Simulation summary

monoclinic ZrO2 in P21/c, Al on Zr's site next to Ta on Zr's site, charge +1, spin 1/2, about C1 symmetry, nucleus: Zr with 7 O at 2.04 to 2.36 Å, 2.36 Å from the atom with the most spin by DD-PBE0 on HSE06 geometries (remark: a lower, rearranged state exists) → quadrupole coupling eQVzz/h of ⁹¹Zr -38.5 MHz, net spin on the atom (in its Voronoi cell) -0.009 electrons
ordered Hf0.5Zr0.5O2 in Pc, No. 7, Ga on the Hf site complexed with W on the Hf site (Ga_Hf–W_Hf), polar orthorhombic phase, Hf and Zr in alternate (001) planes, charge 0, spin 1/2, about C1 symmetry, nucleus: Zr with 7 O at 2.02 to 2.32 Å, 3.46 Å from the atom with the most spin by PBEsol on HSE06 geometries (remark: not checked against measurements; the sign means little, as η is near 1) → quadrupole coupling eQVzz/h of ⁹¹Zr 25.1 MHz